DFT results

With r2SCAN, we obtain for Mn2 O7 Sm2 in Fd-3m a density of 6.84 g/cm³ and an energy above competing phases of -20 meV/atom.
Calculations on Nb4 Pt1 in C2/m with r2SCAN yield a density of 10.92 g/cm³, an energy above competing phases of 127 meV/atom, a cohesive energy of 6.52 eV/atom and a states at Fermi level of 0.76 per eV per atom.
Calculations on Hf1 Nb2 Tc1 in Immm with r2SCAN yield a density of 10.85 g/cm³, an energy above competing phases of 5 meV/atom, a cohesive energy of 6.66 eV/atom and a states at Fermi level of 0.65 per eV per atom.
Calculations on Se1 Sn2 Te2 in R-3m with LDA yield a density of 6.81 g/cm³, an energy above competing phases of 24 meV/atom and a states at Fermi level of 0.36 per eV per atom.
With r2SCAN, we obtain for vacancy-ordered double perovskite Cs2HfBr6 a density of 4.64 g/cm³, an energy above competing phases of -102 meV/atom and a cohesive energy of 3.67 eV/atom.
With r2SCAN, we obtain for Cu1 Lu1 Si1 in P6_3/mmc a density of 8.46 g/cm³, an energy above competing phases of -46 meV/atom, a cohesive energy of 4.97 eV/atom and a states at Fermi level of 0.33 per eV per atom.
With HSEsol, we obtain for Cs7RbPd4I24 in Fmm2 a density of 5.18 g/cm³ and an energy above competing phases of 5 meV/atom.
Calculations on Ag3 Ca4 In1 in R-3m with LDA yield a density of 5.27 g/cm³, an energy above competing phases of 15 meV/atom and a states at Fermi level of 0.56 per eV per atom.
Calculations on HgGaAlO4 in Imma with r2SCAN yield a density of 7.63 g/cm³, an energy above competing phases of 75 meV/atom and a cohesive energy of 4.57 eV/atom.
Calculations on Cr1 O48 Pm16 Se7 in P-1 with r2SCAN yield a density of 6.56 g/cm³ and an energy above competing phases of 70 meV/atom.
Experimentally, Ga2 Te3 (F-43m) has a cohesive energy of 3.04 eV per atom (heats of formation). Experimentally, Ga2 Te3 (α, F-43m) has a density of 5.57 g/cm³ (300 K). Calculations on Ga2 Te3 in Imm2 with r2SCAN yield a density of 5.37 g/cm³, an energy above competing phases of 10 meV/atom and a cohesive energy of 2.89 eV/atom.
With r2SCAN+rVV10, we obtain for MnNi4 in Cmmm a density of 8.81 g/cm³, an energy above competing phases of 2 meV/atom, a cohesive energy of 4.78 eV/atom and a states at Fermi level of 0.55 per eV per atom.